We ran HSE06 on r2SCAN geometries on an O atom (bonded to 3 Zn; 3.04 Å from the defect) at interstitial H (charge -1; as a hydroxyl; nearest metals Ga at 2.3 Å, Zn at 2.4 Å, Zn at 2.7 Å, Zn at 2.8 Å and In at 3.0 Å) in amorphous mixed oxide of indium, gallium and zinc in the atomic proportions 1:3:6 (remark: such values missed their lab check; a learned potential made the glass; metals trap two of the electrons, and in HSE06 such forms are almost never as stable as charge +1) and found that its ¹⁷O quadrupolar coupling constant C_Q is 5.06 MHz.